Within r²SCAN+rVV10, the reaction SiH4(g) + H* → SiH3* + H2(g) (exchange with a surface group; the molecule's Si atom gives one of its own H atoms to the leaving group, and takes the surface's) at a surface Si atom on H/Si(001)-(2×1) with ε∥ = +1.5% (2.44 nm² supercell) (remark: not checked against measurements) is found to have a precursor-state adsorption energy before reaction (negative = bound) of -0.20 eV, a ΔE_rxn from the separated reactants to the separated products of -0.17 eV, a reaction energy ΔE, separated reactants → adsorbed products (before desorption) of -0.19 eV and a desorption energy of the gas-phase product of 0.02 eV. The reaction N-H* + AlMe3 → N-AlMe2* + CH4 (first ligand exchange) on α-cristobalite SiO2(101) with 4.9 NH2 per nm² (1.63 nm² cell) was studied in r²SCAN+rVV10 (remark: not checked against measurements; the surface is metastable, as it has a lower form), where its energy of adsorption of the unreacted species (exothermic taken as negative) equals -1.56 eV, its ΔE_rxn (separated reactants → separated products) equals -1.55 eV, its E_rxn at the preferred site among those considered (non-interacting reactants to non-interacting products) equals -2.19 eV, its ΔE (separated reactants → adsorbed products, before desorption) equals -1.76 eV and its E_des of the gas-phase product equals 0.21 eV.